{"compound": "ALD surface step Ni(CH3NC(CH3)NCH2)* → Ni* + CH3NC(CH3)NCH2* on the Al/Ni-terminated NiAl(110) slab", "method": "rev-vdW-DF2", "remark": "this method puts whole depositions too far uphill", "ΔE_rxn (species adsorbed separately) [eV]": 0.08}
{"compound": "the Σ43 (556)[1-10] symmetric tilt grain boundary in bcc Ta", "method": "DFT (PBEsol)", "remark": "the same calculation in r2SCAN missed its lab check; a lower structure may exist; may depend on the cell's size", "interfacial energy of the grain boundary [J/m²]": 1.422}
{"compound": "amorphous InGaZnO4 quenched at 3 K/ps", "system": "O atom (bonded to 2 In, 1 Ga and 1 Zn; 3.30 Å from the defect) at an O vacancy (charge 0; the missing O was bonded to 1 In, 1 Ga and 1 Zn; nearest metals In at 1.7 Å, Zn at 2.0 Å, Ga at 2.1 Å, Zn at 2.8 Å and Ga at 3.1 Å)", "method": "DFT (r2SCAN)", "remark": "not checked against measurements; a learned potential made the glass; it may ionize in a larger cell; with the core hole its sign may differ", "initial-state chemical shift of the O 1s binding energy from its mean in the defect-free film [eV]": 0.20, "initial-state O 1s core-level shift (CLS) from the same atom's binding energy in the pristine structure [eV]": -0.18}
{"compound": "a 5-layer stack of WS2 in AbA CaC BcB CaC AbA stacking", "system": "sites lettered from the bottom, anions in capitals", "method": "optB86b-vdW", "remark": "not checked against measurements", "E_VBM − E_vac (top side) [eV]": -5.395, "CB edge position vs. top vacuum level [eV]": -4.283}
{"compound": "amorphous In-Ga-Zn oxide (In:Ga:Zn = 3:1:2)", "system": "O atom (of a hydroxyl; neighbours Zn at 2.02 Å (which has 4 O), In at 2.13 Å (5 O), In at 2.38 Å (5 O); H at 0.970 Å; 0.97 Å from the defect) at interstitial H (charge +1; as a hydroxyl; nearest metals Zn at 2.5 Å, In at 2.5 Å, Zn at 2.7 Å, In at 2.8 Å and Ga at 3.5 Å), 1 eV broadening, energy scale calibrated to ZnO's measured peak", "method": "r2SCAN with a full core hole", "remark": "such values missed their lab check; a learned potential made the glass; includes a lasting rearrangement of the glass", "photon energy at which the O K-edge absorption cross section first reaches 0.25 Mb [eV]": 533.78, "center of gravity of the O K-edge absorption from 528 to 548 eV [eV]": 539.51, "O K-edge XAS peak position (1st of 4 peaks) [eV]": 535.6, "position of the 2nd of 4 oxygen K-edge absorption peaks [eV]": 539.8, "energy of the 3rd of 4 absorption maxima at the oxygen K edge [eV]": 543.5, "energy of the 4th of 4 peaks in the oxygen K-edge X-ray absorption spectrum [eV]": 547.2}
{"compound": "the reaction Al(Me-amd)Cl2* → Al(Me-amd)Cl* + Cl* on Al/Rh-terminated RhAl(110)", "system": "Me-amd: N,N'-dimethylacetamidinate", "method": "optB88-vdW//rev-vdW-DF2", "remark": "this method puts whole depositions too far uphill", "ΔE_rxn (species adsorbed separately) [eV]": -0.12}
{"compound": "Si0.5Ge0.5(100)-(2×1), with one Cl on each dimer atom, after adsorbing 6.5 O per nm²", "system": "1.23 nm² cell", "method": "r2SCAN+rVV10", "remark": "a rebuilt layer, which a real surface needn't reach; from a provisional projection; one random arrangement of the alloy", "bond-averaged ICOHP before surface treatment for the surviving backbonds to Ge and Si of a surface Si atom to which the treatment attaches 1 O [eV]": -5.34, "mean ICOHP of the retained back-bonds between surface Si bound to 1 newly introduced O and its Ge and Si neighbours, following modification [eV]": -5.53}
{"compound": "4H-carborundum", "system": "O–H complex (O_i–H_i), 4H polytype, charge +1, Cs symmetry, local vibrational mode: the 4th highest of 7, a bend or wag of H across its bond to C", "method": "DFT (r2SCAN)", "harm. freq. [cm^-1]": 1082, "harmonic LVM frequency ω with ¹³C instead of ¹²C at one C neighbor 1.09 Å from the defect H atom [cm^-1]": 1075}